DFT results

When N substituting for O (N_{O}) in carbon dioxide (space group No. 64) is calculated with the study of a defect (r2SCAN+rVV10, along one configuration coordinate), the defect's Huang-Rhys factor is 4.4 and the room-temperature width of the acceptor's emission band is 0.62 eV.

We ran r2SCAN+U on the (001) surface of Ni27Os2O30 (space group P-1) (on: cation) and found that its adsorption energy of CO on a metal or metalloid ion is -3.59 eV.

When MnRhBi3 (space group No. 65) is calculated with r2SCAN+rVV10, the formation energy is -0.16 eV per atom.

When Ca2YAu3 (space group No. 65) is calculated with r2SCAN meta-GGA, the theoretical band gap is 0.00 eV.

When Gd2O2(SO4) (space group No. 15) is calculated with r2SCAN, with HSE06's ε∞, the highest vibration at Γ, with the longitudinal shift is 1240 cm⁻¹.

When ordered IrGa0.5Al0.5 (space group No. 123) is calculated with r2SCAN meta-GGA, the magnetic moment is 0.00 μB per atom.

We ran band alignment in G0W0 (on r2SCAN's bands) on the (131) surface of K3Mg2SbO6 (space group C2/m) and found that its ionisation energy by G0W0 at the most stable face is 6.16 eV and its electron affinity by G0W0 is 0.00 eV.

When W3ReSi8 (space group No. 65) is calculated with r2SCAN meta-GGA, the volume is 13.3 Å³ per atom.

When dimanganese boride (space group No. 129) is calculated with r2SCAN meta-GGA, the shear modulus is 46 GPa and the Young's modulus is 119 GPa.

When a neutral Pt vacancy (V_{Pt}) in Ni3Pt2Be4 (space group No. 139) is calculated with r2SCAN meta-GGA, the change of the net moment by a vacancy is -2.12 μB.

When Gd7LuSi6O24 (space group R3) is calculated with HSE06 hybrid DFT, the theoretical least direct gap is 6.53 eV, the density is 6.20 g/cm³ and the energy above competing phases is 56 meV/atom.

We ran r2SCAN+rVV10 on MoTe6O6F30 (space group No. 2) and found that its formation energy is -2.09 eV per atom.